Computed values

(100)-oriented In8Cu7NaTe16 surface (space group I-4) | r2SCAN meta-GGA | surface energy 0.32 J/m²